fluorinated bixbyite In2O3(111), with 3.4 F per nm², reaction In* + 3 F* + H2(g) → In vacancy + InHF2(g) + HF(g) at a top In atom (originally bonded to 3 O and 3 F), 1.78 nm² cell by HSE06-D3(BJ)//r2SCAN+rVV10 (remark: r2SCAN+rVV10 missed its lab check on which materials etch) → overall reaction energy per atom removed 6.09 eV
charge-compensated Ni-doped tetragonal ZrO2 (P42/nmc) with Ni on 9.38% of cation sites and vacancies on 4.69% of O sites, fully relaxed, single Zr29Ni3O61 SQS by r²SCAN (remark: not checked against measurements; the tetragonal cell is distorted, and is tetragonal only on average) → ⟨ε_∞⟩ 5.04
polar orthorhombic (space group No. 29) ZrO2 with Si on 6.25% of cation sites and uncompensated V_O on 1.56% of the O sublattice, 0 GPa, one Zr30Si2O63 quasirandom supercell, spatially uniform +P to −P switching, tetragonal pathway by r2SCAN+rVV10 (remark: not checked against measurements; the path passes a structure below both polar states) → energy barrier for polarization reversal 22.3 meV per formula unit
(0001) face of ruthenium with 25% of its hcp hollows filled by oxygen in a 2×2 superstructure, S atom (in CH3O3S; bonded to 3 O and C) of reacted MeSO3H (split into CH3O3S (on Ru) and H (on O)), at a coverage of 0.99/nm² by PBEsol ΔSCF on r2SCAN+rVV10 geometries (remark: its lab check passed, but had no case like this; other products may be lower) → S 2p3/2 core-level binding energy (CLBE, Fermi-level reference, aligned to one measured peak) 168.11 eV
amorphous In-Zn-O with In:Zn = 2:1, O atom (bonded to 2 In and 2 Zn; 3.70 Å from the defect) at interstitial H (charge -1; as a hydroxyl; nearest metals Zn at 2.3 Å, Zn at 2.5 Å, In at 2.7 Å, In at 2.9 Å and In at 2.9 Å) by r²SCAN (remark: such values missed their lab check; a learned potential made the glass; it may ionize in a larger cell; metals trap two of the electrons, and in HSE06 such forms are almost never as stable as charge +1; includes a lasting rearrangement of the glass) → C_Q(¹⁷O) 1.98 MHz, EFG tensor asymmetry 0.40
reaction SiF3-OSi(OH)3 + HO2⁻ (aq, Si-O cleavage, anion O-O bond kept, SiO2 cluster model), 3 additional explicit H₂O, etchant at 1 mol L⁻¹, associative reaction path by ωB97M-V/C-PCM//B3LYP-D4 (remark: this method missed its lab check; the vibrations don't confirm a saddle) → ΔG(TS5) vs. separated reactants (H transfer, 25 °C) -22.8 kJ mol⁻¹
amorphous InGaZnO4 of low density (5.53 g/cm³), O atom (bonded to 1 In and 2 Ga; 3.42 Å from the defect) at an O vacancy holding one H (charge -1; as H on metal; the missing O was bonded to 1 Ga and 2 Zn; nearest metals Ga at 1.8 Å, Zn at 2.1 Å, Zn at 2.6 Å, In at 2.9 Å and Ga at 3.1 Å) by r²SCAN (remark: not checked against measurements; a learned potential made the glass; the structure isn't a minimum in HSE06; it may ionize in a larger cell; metals trap two of the electrons, and in HSE06 such forms are almost never as stable as charge +1; includes a lasting rearrangement of the glass; without the cell's charged background, about 0.2 eV higher per unit of positive charge; with the core hole its sign may differ) → initial-state ΔBE(O 1s) vs. the O mean in the defect-free film -0.04 eV, ΔE_B(O 1s, initial state) with respect to the same site in the defect-free cell -0.35 eV
gas-phase reaction LaCl3(C2H4) → LaCl3 + C2H4 by a collision-limit estimate on CCSD(T)//PBE0-D3(BJ) (remark: not checked against measurements) → upper bound on log10(k∞/s⁻¹) at 200 °C 9.0, upper bound on log10(k∞/s⁻¹) at 300 °C 10.2, upper bound on log10(k∞/s⁻¹) at 400 °C 11.1
an O vacancy near the interface of SiO2 on Si0.5Ge0.5(001) strained to Si, 0.7 Å into the amorphous SiO2 from interface 2, at a site bonded to 2 Si by HISS (remark: one site in one model; one charge is only metastable; the same calculation in HSE06 missed its lab check) → ε(+2/+1) − E_VBM, Si0.5Ge0.5 -0.40 eV, ε(+2/0) − E_VBM, Si0.5Ge0.5 -1.10 eV, ε(+1/0) − E_VBM, Si0.5Ge0.5 -1.79 eV
dissociation of CH2CCH* into CHCCH* and H* on Si-terminated hexagonal MoSi2(10-11) by rev-vdW-DF2 (remark: this method missed its lab check) → reaction barrier measured from the adsorbed reactant 0.72 eV
Si(001)–HfSiO4 interface, O atom (bonded to 1 Si at 1.63 Å and 2 Hf at 2.05 to 2.19 Å; 5.9 Å into the amorphous HfSiO4 from the interface) in a stack by HSE (remark: one small model of the interface) → IAO partial charge on O in the ground state -0.84 e
amorphous HfO2 surface bearing 6.7 OH groups per nm², tricarbonyl(trimethylenemethane)ruthenium adsorbed on a full inhibitor layer of butylphosphonic acid (bound by BuPO3H2 + OH* → PC4H10O3* + H2O; 3.3 per nm²), surface cell area 1.19 nm², p = 10 Pa by transition-state theory on ωB97M-V//r2SCAN+rVV10 (remark: not checked against measurements; one patch of a glass that a learned potential made; with estimated vibrations) → log10(θ) at adsorption-desorption equilibrium for the intact molecule, 250 °C, reactions ignored -8.3
clean (110) surface of tantalum, O atom (in C8H10O2Ru; bonded to C, and to 3 Ta of the surface; one of 2 alike) of the adsorbed product of the step Ru(dmbd)(CO)3 → Ru(dmbd)(CO)2* + CO* (dmbd = 2,3-dimethylbutadiene), at a coverage of 0.81/nm² by PBEsol ΔSCF on r2SCAN+rVV10 geometries (remark: its lab check passed, but had no case like this; the product may have lower forms) → O 1s core-level binding energy (CLBE, Fermi-level reference, aligned to one measured peak) 532.35 eV
gaseous MoO2I2, 10 Pa partial pressure, N2 buffer gas at 100 Pa by ωB97M-V//PBE0-D3(BJ) (remark: not checked against measurements) → log10 f_monomer at equilibrium, formula-unit basis, 100 °C 0.0, log10 f_monomer at equilibrium, formula-unit basis, 200 °C 0.0, log10 f_monomer at equilibrium, formula-unit basis, 300 °C 0.0, log10 f_monomer at equilibrium, formula-unit basis, 400 °C 0.0
CsK2 [P63/mmc, no. 194], after r2SCAN structural relaxation by LAK + Boltzmann transport with a constant mean free path (remark: not checked against measurements) → transverse orbital magnetoresistance Δρ/ρ at Bλ = 100 T nm (averaged over three axes) 6.0 %, transverse orbital magnetoresistance Δρ/ρ at Bλ = 1000 T nm (averaged over three axes) 110 %, ordinary (orbital) longitudinal magnetoresistance averaged over three axes at a field–mean-free-path product of 100 T nm 2.9 %, ordinary (orbital) longitudinal magnetoresistance averaged over three axes at a field–mean-free-path product of 1000 T nm 37 %
the a fault with a vector of about [0 -0.15 0.33], which began as the W-rich antiphase boundary on (0 0 1) with displacement vector 1/3[0 0 1] in C11b WSi2 by RPBE (remark: not checked against measurements; it slid to another displacement vector as it relaxed) → specific energy of the antiphase boundary, referenced to an elemental silicon reservoir 2.093 J/m2
NH2/H-terminated Si(100)-(2×1) (one of each per dimer, all NH2 on the same side of the dimer row), band of the bend of SiH bonded to three Si (2 modes per cell) at the reacting site after the step N-H* + SiMe3(NMe2) → N-SiMe3* + HNMe2, simulation cell of 1.2 nm² by r2SCAN+rVV10 (remark: the product may have lower forms) → harmonic vibrational frequency (intensity-weighted average) 615 cm^-1, harmonic frequency with H replaced by D 456 cm^-1
amorphous Ga-Zn-O with Ga:Zn = 1:2, O atom (neighbours Ga at 1.83 Å (which has 4 O), Ga at 1.87 Å (3 O), Zn at 2.07 Å (5 O); 3.2 Å from the defect) at an O vacancy (charge +1; the missing O was bonded to 2 Ga and 2 Zn; nearest metals Zn at 1.7 Å, Ga at 1.8 Å, Ga at 2.2 Å, Zn at 2.9 Å and Ga at 3.6 Å) by HSE06 on r2SCAN geometries (remark: a learned potential made the glass; this form is never the stable one in HSE06) → s-orbital spin population in the atom's PAW sphere 0.005 electrons, p-projected spin density integrated over the atomic PAW sphere 0.062 electrons
amorphous In-Ga oxide (In:Ga = 1:1), O atom (of a hydroxyl; neighbours Ga at 1.91 Å (which has 5 O), Ga at 2.03 Å (5 O), In at 2.63 Å (7 O); H at 0.985 Å; 0.99 Å from the defect) at interstitial H (charge -1; as a hydroxyl; nearest metals Ga at 2.5 Å, Ga at 2.5 Å, Ga at 2.5 Å, In at 2.5 Å and Ga at 3.1 Å) by HSE06 on r2SCAN geometries (remark: such values missed their lab check; a learned potential made the glass; metals trap two of the electrons, and in HSE06 such forms are almost never as stable as charge +1; includes a lasting rearrangement of the glass) → C_Q(¹⁷O) -4.98 MHz, EFG tensor asymmetry 0.76
RuAl [Pm-3m, no. 221], vacancy-mediated migration of Ag, Ru-site substitutional–vacancy pair, vacancy also on the Ru site by PBEsol on r2SCAN geometries (remark: not checked against measurements; an upper bound; activation energies built on it missed their lab check) → activation energy for migration in three dimensions 2.50 eV, highest transition-state energy among the impurity hops, referenced to the ground-state impurity–vacancy complex 1.79 eV
interstitial Cl in amorphous In-Zn oxide (In:Zn = 1:5), at a site where it rests at charge -1 as a chloride ion, with Cl bonded to Zn at 2.35 Å, Zn at 2.52 Å, Zn at 2.61 Å, Fermi level at the conduction band minimum, against ½Cl2 by HSE (remark: a learned potential made the glass; not checked against measurements; one site in one model) → defect formation energy, q = -1 -0.54 eV
α-quartz SiO2, O(i)–Sn(Si) pair, charge +1, spin 1/2, about C1 symmetry, nucleus: O with 1 O at 1.32 Å and 1 Sn at 2.20 Å, part of the defect and with the most spin by HSE → ¹⁷O A-tensor eigenvalue of smallest magnitude 51.2 MHz, ¹⁷O principal hyperfine coupling constant (middle by magnitude) 55.1 MHz, largest-magnitude principal value of the ¹⁷O hyperfine tensor -250 MHz, A_iso^core(¹⁷O) 83.9 MHz
neutral Si–N hydrolysis of Si(NH2)F2-NH2 (Si3N4 cluster model) in water, pure water, 3 explicit water molecules added, via the associative pathway by ωB97M-V/C-PCM//B3LYP-D4 (remark: this method missed its lab check; the change with temperature is unreliable; ωB97M-V's Si-N barriers are far below those from measured etch rates) → per-bond log10 TST rate (rate in s⁻¹) in water alone at T = 80 °C 4.3, per-bond log10 TST rate (rate in s⁻¹) in water alone at T = 160 °C 4.2
the gas-phase dissociative ionization e⁻ + RuCl → Ru⁺ + Cl + 2 e⁻ by PBE0-D3(BJ)//ωB97X-D3(BJ) (remark: not checked against measurements; an atom's spin-orbit lowering may be too small) → reaction threshold energy from thermochemistry at 0 K 11.00 eV